First-principles data

cubic mercury(II) fluoride, under uniaxial strain of -0.8% in the [111] direction by MACE-MPA-0 (machine-learned potential) → E_strained − E_unstrained 0.049 meV per atom, uniaxial stress (+ tensile, − compressive) -0.127 GPa
tantalum niobium carbide (TaNbC2) in P-3m1 by PET-OMAD-S (machine-learned potential) → second-order elastic constant C44 155.1 GPa, Hill-averaged Poisson ratio 0.261, longitudinal wave speed c_L in a polycrystal 6.815 km/s, shear sound speed (polycrystalline) 3.878 km/s, Debye temperature from elastic wave velocities 570.3 K
niobium dicarbide (NbC2) in P6/mmm by GGA-PBEsol → cell volume per atom 8.8 Å3/atom
CsCl-type MgPd in Pm-3m, +2% biaxial strain in the (001) plane, other dimensions held by r2SCAN meta-GGA → mean nearest-neighbour distance 2.771 angstrom, shortest center-to-vertex distance in the Pd coordination polyhedron 2.771 angstrom, distance from Pd to its farthest first-shell neighbor 2.771 angstrom